Crystal & Space group & Case & Functional & Remark & Result & observed \\
\hline
InAl2P2As & I-4m2 & -1.5% biaxial strain in the (110) plane & PBEsol & - & mean atomic volume 22 Å³/atom & - \\
zinc-blende SiGe & F-43m & +2.4% uniaxial strain along [001] & Tersoff (force field) & - & mean atomic volume 21 Å³/atom & - \\
trigonal Mn₃Hg₃Se₄Te₂ & P3m1, #156 & - & MACE-MPA-0 (machine-learned potential) & not the ground state & bulk modulus K 39 GPa & - \\
Zr4CN & Cmmm & - & PET-OMAD-S (machine-learned potential) & - & mean atomic volume 16 Å³/atom & - \\
rhombohedral Al₃NiTa₂ & R3̄m, #166 & - & MS-B86bl & - & mean atomic volume 15 Å³/atom & - \\
monoclinic BiZn₃I₃ & Pm, #6 & - & BEEF-vdW & - & ΔHf -0.5 eV/atom & - \\
monoclinic AgRbO₂ & C2/c, #15 & - & PBEsol & - & static dielectric constant 6 & - \\
tetragonal AlNi₇ & I4/mmm, #139 & biaxial ε∥ = +1.5%, (100) plane & PET-OMat-S (machine-learned potential) & - & energy relative to the unstrained structure 3.284 meV atom⁻¹; mean biaxial stress (tension positive) 3.058 GPa & - \\
orthorhombic Pt₃Au & Pmmm, #47 & - & PBEsol & - & mean atomic volume 15 Å³/atom & - \\
rhombohedral In₃Ba₂Ge & R3̄m, #166 & - & LDA & - & mean atomic volume 27 Å³/atom & - \\
CsNa2BiBr6 & R3 & +1.2% biaxial strain in the (0001) plane & r²SCANh & - & computed smallest direct gap 4.582 eV & - \\
trigonal Zn₂AuY₂Tb & P3̄m1, #164 & - & PBEsol & - & density of states N(E) averaged over approximately EF ± 0.2 eV 1.862 states/eV per atom; electron spin polarization in an energy window around EF -56.53 %; largest atomic spin magnetic moment 5.860 μB & - \\
tetragonal AgNaTe & P4/nmm, #129 & - & HSE06 & - & ΔHf -0.7 eV/atom & - \\
Cu4Zn2SiGeSe5S3 & P1 & - & HSE06 & - & mean Ge–neighbor distance (4 nearest neighbors) 2.338 angstrom & - \\
rhombohedral Ga₃VZr₂ & R3̄m, #166 & - & PET-OMat-S (machine-learned potential) & - & mean atomic volume 17 Å³/atom & - \\
orthorhombic WRu₃O₈ & Immm, #71 & - & PBEsol & - & density of states N(E) averaged over approximately EF ± 0.4 eV 0.498 states/eV per atom; Voigt–Reuss–Hill shear modulus 91.97 GPa; Hill Young's modulus EH 248.2 GPa; Voigt-Reuss-Hill Poisson ratio ν_VRH 0.349; vL (polycrystal) 7.022 km/s; shear sound speed (polycrystalline) 3.380 km/s & - \\
monoclinic ZrCu₂Te₃ & C2/m, #12 & external pressure of 4 GPa & MACE-MPA-0 (machine-learned potential) & - & mean atomic volume 23 Å³/atom & - \\
Ba2AlNbO6 & P4/mmm & - & PBEsol & doubtful & electron band mass 0.41 m0 & - \\
arsenopyrite-type IrN₂ & - & [100] axis strained by +1.5%, remaining dimensions unchanged & PBEsol & - & lowest optical-branch frequency at the BZ center (negative for an imaginary mode) 173.1 cm^-1 & - \\
tetragonal EuFCl & P4/nmm, #129 & - & mBEEF & - & mean atomic volume 20 Å³/atom & - \\
geikielite (MgTiO3) & R-3 & -2.4% uniaxial strain along [1-100] & r²SCAN+D3(BJ) & - & direction-averaged optical dielectric constant 4.375; long-wavelength refractive index n∞ averaged over polarisation directions 2.092 & unstrained MgTiO3 (geikielite (hexagonal), R-3): refractive index 2.19 (mean index) \\
orthorhombic Pt₅Os & Cmmm, #65 & - & PBEsol & without LO-TO splitting & highest-frequency Γ mode without LO–TO splitting 193 cm^-1 & - \\
tetragonal Cu₂HfY & P4/mmm, #123 & - & MS-B86bl & - & mean atomic volume 19 Å³/atom & - \\
monoclinic ordered PbS₀.₅Se₀.₅ & C2/m, #12 & - & r²SCAN+SOC & doubtful: it includes the strain energy of another functional's geometry & ΔHf -0.6 eV/atom & - \\